Simulation summary

With PBEsol on HSE06 geometries, we obtain for F replacing N complexed with Ca replacing Ga in GaN (charge 0, spin 1/2, about C1 symmetry, nucleus: F with 2 Ga at 1.96 to 1.98 Å and 1 Ca at 2.18 Å, part of the defect, 2.65 Å from the atom with the most spin) (remark: this charge is never the stable one; in a test radical the isotropic part was over 25% off the all-electron value) an a_iso(¹⁹F) of 793 MHz and a ¹⁹F dipolar hyperfine coupling T (A∥ = A_iso + 2T) of 72.7 MHz. Calculations on F replacing O complexed with F replacing O in ordered Hf₀.₅Zr₀.₅O₂ in Pc (polar orthorhombic phase, Hf and Zr in alternate (001) planes, charge -1, spin 1/2, on the O site with 1 Hf and 2 Zr at a mean 2.11 Å and the O site with 1 Hf and 2 Zr at a mean 2.11 Å, about C1 symmetry, nucleus: F with 1 Hf at 2.19 Å, 2 Zr at 2.20 to 2.34 Å and 1 O at 2.49 Å, part of the defect, 2.2 Å from the atom with the most spin) with HSE06 hybrid DFT (remark: this charge is never the stable one; in a test radical the isotropic part was over 25% off the all-electron value) yield an a_iso(¹⁹F) of 49.5 MHz and a ¹⁹F dipolar hyperfine coupling T (A∥ = A_iso + 2T) of 31.9 MHz.